r²SCAN+SOC gives monoclinic Ca3Pt6PdB2 (space group C2/m, monoclinic) a N(E) within ~0.4 eV of E_F of 0.258 states/eV per atom. vdW-DF3-opt1 predicts that Br substituting for S (site 1 of 2) in SnPtS2Te2 (space group P3m1) (1 in 8) (remark: doubtful: it includes the strain energy of another functional's geometry) has a substitutional energy of -0.36 eV. HSE06 predicts that Nb-site Bi in monoclinic NbSe4 (space group C2/c, monoclinic) (1 in 6) has a N(E) within ~0.4 eV of E_F of 0.179 states/eV per atom. PBEsol predicts that monoclinic KGeF2Cl (space group P2_1/m, monoclinic) has a volume per atom of 21.7 Å³ per atom.